First-principles data

At the HSE06 hybrid DFT level, the (11-20) surface of MnFe2Ni (P3m1) (3.7 Å film) (remark: doubtful: it includes the strain energy of another functional's geometry) shows a γ_surf of 1.4 J m-2.

At the vdW-DF3-opt1 level, a (110)-oriented surface of Ru2PtNiAl4 (P4/mmm) (4.3 Å thin film) (remark: doubtful: it includes the strain energy of another functional's geometry) shows a γ_surf of 2.2 J m-2.

According to HISS, a (11-20)-oriented surface of Hf2TiNbN4 (R3m) (7.8 Å thin film) (remark: doubtful: it includes the strain energy of another functional's geometry) has a γ_surf of 2.6 J m-2.

According to HSE06 hybrid DFT, a (11-20)-oriented surface of MgPb3S4 (R-3m) (6.1 Å thin film) has a γ_surf of 0.5 J m-2.

According to DFT-LDA, the (111) surface of δ-TiH2 (Fm-3m) (10.1 Å film) (remark: doubtful: it includes the strain energy of another functional's geometry) has a γ_surf of 1.8 J m-2.

At the PET-OMat-S (machine-learned potential) level, a (110)-oriented surface of FeCo2Al3 (P4/mmm) (6.0 Å thin film) shows a γ_surf of 2.1 J m-2.

At the r2SCAN+rVV10 level, the (100) surface of W4Mn (I4/m) (6.9 Å film) (remark: doubtful: it includes the strain energy of another functional's geometry) shows a γ_surf of 3.8 J m-2.

According to SG4, a (100)-oriented surface of SrLa5Au6 (Cmmm) (7.9 Å thin film) (remark: doubtful: it includes the strain energy of another functional's geometry) has a γ_surf of 0.8 J m-2.

At the DFT (PBEsol) level, a (10-10)-oriented surface of Ag2V3S6Te (P-62m) (14.1 Å thin film) shows a γ_surf of 1.1 J m-2.

According to r2SCAN+rVV10, the (001) surface of NiAuSn2 (Pmmn) (9.0 Å film) has a γ_surf of 1.1 J m-2.

At the r2SCAN meta-GGA level, the (010) surface of V4Rh (C2/m) (6.2 Å film) shows a γ_surf of 2.8 J m-2.

According to DFT (PBEsol), a (010)-oriented surface of Ta4TiC5 (Immm) (8.8 Å thin film) has a γ_surf of 1.8 J m-2.

At the r2SCAN+D3(BJ)-ATM+SOC level, a (001)-oriented surface of Pt4In (Imma) (13.9 Å thin film) (remark: doubtful: it includes the strain energy of another functional's geometry) shows a γ_surf of 2.0 J m-2.

According to r2SCAN meta-GGA, the (10-10) surface of NbCu2 (P6/mmm) (11.0 Å film) has a γ_surf of 2.5 J m-2.

According to MACE-MPA-0 (machine-learned potential), a (110)-oriented surface of Y3ScIn4 (P4/mmm) (10.3 Å thin film) has a γ_surf of 0.9 J m-2.

According to r2SCAN+D3(BJ), a (100)-oriented surface of In3Al2Sb5 (I-4m2) (6.8 Å thin film) has a γ_surf of 0.7 J m-2.

According to PET-OMAD-S (machine-learned potential), the (001) surface of Pd4Ag5 (I4/mmm) (7.9 Å film) has a γ_surf of 1.4 J m-2.

According to DFT (PBEsol), a (11-20)-oriented surface of CoAgCu5 (R3m) (6.5 Å thin film) has a γ_surf of 1.7 J m-2.

According to HSE06 hybrid DFT, a (11-20)-oriented surface of HfTiNi2Si2 (R3m) (6.0 Å thin film) (remark: doubtful: it includes the strain energy of another functional's geometry) has a γ_surf of 2.6 J m-2.

At the SevenNet-l3i5 (machine-learned potential) level, a (110)-oriented surface of L21 TiCo2Al (4.1 Å thin film) shows a γ_surf of 1.9 J m-2.

According to HSE06 hybrid DFT, a (11-20)-oriented surface of GaAlP2 (R-3m) (9.6 Å thin film) has a γ_surf of 1.0 J m-2.

At the r2SCAN meta-GGA level, a (110)-oriented surface of RhCo2Ni2Al5 (P4/mmm) (6.1 Å thin film) shows a γ_surf of 2.0 J m-2.

At the DFT (PBEsol) level, the (110) surface of In2HfCl2Br4 (C2/m) (11.7 Å film) shows a γ_surf of 0.0 J m-2.

According to DFT (PBEsol), a (11-20)-oriented surface of CsCrVCl6 (P312) (9.3 Å thin film) has a γ_surf of 0.3 J m-2.